crystal  system  theory  remark  stable charge with the Fermi level at the VBM of amorphous InGaZnO4 [e]  stable charge with the Fermi level at the CBM of amorphous InGaZnO4 [e]
oxygen vacancy with 2 neighboring O replaced by 2 N near the interface between amorphous SiO$_{2}$ and amorphous InGaZnO$_{4}$ (model 2)  a-InGaZnO$_{4}$ side of interface 1, d = 3.2 Å  TASK  one site in one model; shallow levels aren't counted; a nearby site is lower; a lower state of another sort isn't counted; the defect moves or rebonds away from this site; includes a wider rearrangement of the stack  4  0.00
V_O defect in the interface region of a-Al$_{2}$O$_{3}$ on a-InGaZnO$_{4}$  a-InGaZnO$_{4}$ side of interface 2, d = 2.5 Å  HSE06  one site in one model; shallow levels aren't counted; a nearby site is lower; a lower state of another sort isn't counted; a lower structure may be missing  2  0.00